At the optB88-vdW level, CsRbV2P4 [F-43m] shows a Poisson's ratio (Hill average) of 0.476, a longitudinal speed of sound in a polycrystal of 4.172 km/s, a transverse speed of sound in a polycrystal of 0.898 km/s and an elastic Debye temperature of 95.45 K.
At the HSE06+D3(BJ) level, Mg2SeI2 [P-3m1] shows a theoretical band gap of 3.35 eV.
According to vdW-DF-cx, Mg7S2Se3Te2 [R3m] (+2% biaxial strain in the (0001) plane) has a volume of 27.9 Å³/atom.
According to r2SCAN meta-GGA, Mo4RhPt3 [Amm2] has a formation energy of -0.33 eV/atom.
At the HSE06 hybrid DFT level, Zr3Sn [Pm-3m] shows a density of states within about 0.2 eV of the Fermi level of 0.904 states/eV per atom and a mean Fermi velocity of 2.955 10⁵ m/s.
According to PBE0, SnSi7 [P-4m2] (+2.4% biaxial strain in the (001) plane) has a theoretical band gap of 1.37 eV.
According to DFT (PBEsol), RbNa2As [R-3m] has a volume of 30.3 Å³/atom.
At the SCAN level, FrNa2AsS4 [I-42m] (+0.75% biaxial strain in the (100) plane) shows a theoretical smallest direct gap of 2.451 eV.
According to DFT (PBEsol), Gd2B [R-3m] has a density of states within about 0.2 eV of the Fermi level of 1.564 states/eV per atom, a mean Fermi velocity of 1.638 10⁵ m/s, a spin polarisation near the Fermi level of -3.79 %, an elastic constant C11 of 44.55 GPa, an elastic constant C12 of 47.58 GPa and an elastic constant C13 of 23.94 GPa.
According to DFT (PBEsol), CaAlGa2 [Cmcm] has a volume of 19.7 Å³/atom.
According to PET-OMat-S (machine-learned potential), LuMoN3 [Ama2] has a volume of 14.1 Å³/atom.
At the DFT (PBEsol) level, Pb4SSe2Te [P2/m] (+0.8% biaxial strain in the (001) plane) shows a lowest optical phonon at the zone centre (negative if imaginary) of -29.91 cm⁻¹.
At the r²SCAN0 level, SrGaTlS4 [P4/nbm] shows a theoretical smallest direct gap of 3.861 eV.
According to r2SCAN meta-GGA, ordered Mg0.8Zn0.2S [I4/m] has a volume of 17.3 Å³/atom.
According to HSE06 hybrid DFT, La2AgCuSi2 [P-6m2] has a volume of 22.6 Å³/atom.
At the r²SCAN+D3(BJ) level, AlPSSe3 [P1] shows an electron effective mass of 0.64 m_e.
According to DFT-LDA, Pb2Ge3C [Cm] has a volume of 22.3 Å³/atom.
At the LC-ωPBE level, ZrSiO4 [I41/amd] (+4.5% biaxial strain in the (110) plane, other dimensions held) shows a theoretical band gap of 11.65 eV. Measurements on unstrained ZrSiO4 (body-centred tetragonal, I41/amd) find a band gap of 6.5 eV (approximate).
At the PET-OMat-S (machine-learned potential) level, ordered Hf0.25Ti0.75C [Cmmm] shows a shear modulus (Hill average) of 156.1 GPa, a Young's modulus (Hill average) of 385.6 GPa, a Poisson's ratio (Hill average) of 0.235, a longitudinal speed of sound in a polycrystal of 7.973 km/s, a transverse speed of sound in a polycrystal of 4.692 km/s and an elastic Debye temperature of 699.6 K.
At the r²SCAN+D3(BJ)-ATM level, CaAl2Se4 [I422] shows a theoretical band gap of 3.29 eV.
According to SCAN, K2CaPbBr6 [R3] has a theoretical smallest direct gap of 4.268 eV.
At the r2SCAN meta-GGA level, AlTaO4 [F-43m] shows a lowest optical phonon at the zone centre (negative if imaginary) of 48.56 cm⁻¹.
At the HSE12+SOC level, NbZrTi2N4 [Pmm2] shows a density of states within about 0.2 eV of the Fermi level of 0.318 states/eV per atom.
According to HSE06 hybrid DFT, zinc-blende CdS [F-43m] (-1% uniaxial strain along [110]) has a theoretical smallest direct gap of 1.873 eV. Measurements on unstrained CdS (sphalerite, F-43m) find a band gap of 2.4 eV.